{"compound": "the reaction cyclo[C(CF3)CHC(CF3)OSiHO]* → cyclo[C(CF3)CHC(CF3)OSiO]* + H* on Rh(111)", "method": "optB88-vdW//rev-vdW-DF2", "remark": "the same calculation in rev-vdW-DF2 missed its lab check", "ETS − EIS, with the adsorbed reactant as initial state [eV]": 0.42}
{"compound": "N-transfer step from adsorbed NCCN to the Ru(10-15) surface, NCCN* → CCN* + N*", "method": "RPBE//rev-vdW-DF2", "ETS − EIS, with the adsorbed reactant as initial state [eV]": 0.91}
{"compound": "NH3* → NH2* + H* on Mo(110) precovered with 8.9 Cl/nm²", "system": "1.12 nm² cell", "method": "rev-vdW-DF2", "remark": "this method missed its lab check on clean surfaces' barriers; the layer rearranges into a higher form than its reference, and a lower one may exist; the barrier may be too high, as the path starts above the reactants' lowest state", "ETS − EIS, with the adsorbed reactant as initial state [eV]": 1.20, "reverse barrier height, Eb,rev, from products at infinite separation on the surface [eV]": 1.19}
{"compound": "Cl-transfer step from adsorbed BHCl to the Cu(111) surface, BHCl* → BH* + Cl*", "method": "r2SCAN+rVV10//rev-vdW-DF2", "remark": "the same calculation in rev-vdW-DF2 missed its lab check", "ETS − EIS, with the adsorbed reactant as initial state [eV]": 0.43}